First-principles data

Compound	System	Functional	Remark	Hirshfeld atomic charge of central Si [e]	Lowest F Hirshfeld atomic charge [e]	max. Hirshfeld charge on one F atom [e]	q_Hirsh(N(SiMe₃)₂) [e]	Hirshfeld spin population on the central Si atom	Minimum stockholder (Hirshfeld) spin population at an individual F atom
gaseous SiF3(hmds)⁻	doublet, anion of: (bis(trimethylsilyl)amino)trifluorosilane	ωB97X-D3(BJ)	the ion is at best metastable	0.28	-0.29	-0.23	-0.47	0.65	0.02